Crystal	Symmetry	System	Method	Remark	Result
HfZr3C4	Pm-3m	-	PBEsol	-	λ 0.175; mean free path of electrons at 300 K 21.05 nm
Sc2Sn	No. 139	-	PET-OMat-S (machine-learned potential)	doubtful: it relaxed to a cell whose proportions differ from the given one's by over 8%	stiffness matrix element C11 63.26 GPa; stiffness matrix element C12 88.34 GPa; stiffness matrix element C13 54.50 GPa; stiffness matrix element C33 71.70 GPa; stiffness matrix element C44 40.64 GPa
GaIn3As4	No. 10	-	LDA	-	atomic volume 21.5 A^3/atom
SrCa3Ge2O8	No. 6	at the lattice parameters of SrCa3Sn2O8	MS0	-	calculated lowest direct bandgap 2.840 eV
Ti2V2Ru	No. 166	-	r²SCAN	-	calculated electronic band gap 0.00 eV
CdZn3Se4	No. 160	+2.4% biaxial strain parallel to (11-20), zero out-of-plane strain	PBEsol	-	energy relative to the unstrained structure 11.53 meV per atom; mean in-plane stress (negative in compression) 3.083 GPa
Li4SrSb2	R-3m	-	LDA	-	ΔH_f -0.86 eV atom⁻¹
Cr2Tl	I4/mmm	-	PET-OMat-S (machine-learned potential)	-	atomic volume 16.7 A^3/atom
SrCd2Br5Cl	No. 8	-	PET-OMAD-S (machine-learned potential)	-	bulk modulus 10 GPa
Ti2Bi	I4/mmm	-	r²SCAN	-	cell length a 4.148 Å; cell length c 14.27 Å; mass per unit volume 8.246 g/cc; mean NN distance 2.924 Å; shortest Bi–neighbor distance in the first coordination shell 2.919 Å; longest center-to-vertex distance in the Bi coordination polyhedron 2.955 Å
WMo3S8	No. 187	-	GFN1-xTB (tight binding)	doubtful: it relaxed to a cell whose proportions differ from the given one's by over 8%	atomic volume 17.6 A^3/atom
Ta5Cr	P-3m1	-	r²SCAN	-	atomic volume 17.0 A^3/atom